Computed values

When SiHMe3 adsorbed on bare α-Al2O3(0001) (coverage 0.73 per nm², reacted: split into SiC2H7 (on Al and O) and CH3 (on Al), 1 Si-C bond opened) is calculated with r2SCAN+rVV10 (remark: not checked against measurements; other products may be lower), the reactive adsorption energy from the gas (negative if exothermic) is -1.24 eV.